Computed values

| Compound | Space group | Case | Theory | Density of states N(E) averaged over approximately EF ± 0.4 eV [states/eV per atom] |
|---|---|---|---|---|
| Hf2ZrSe3Te3 | Cm | arsenic replacing tellurium (As_Te) (next to 3 Hf), 16.7% As-doped | optB88-vdW | 0.229 |
| Ni7Si4 | P-6m2 | platinum replacing nickel (Pt_Ni) (next to 3 Si), 1 in every 21 substituted | GGA-PBEsol | 0.491 |
| ThIrGa | P31m | ruthenium replacing iridium (Ru_Ir) (next to 3 Ga and 6 Th), 1 in every 9 substituted | GGA-PBEsol | 0.633 |
| GeSb2Te4 | R-3m | Bi substituting for Sb, 1 in 8 | GGA-PBEsol | 0.425 |